Calculated properties

- HfNbWC<sub>2</sub> in R3m, rhombohedral: HSEsol mean atomic volume 12.7 Å³/atom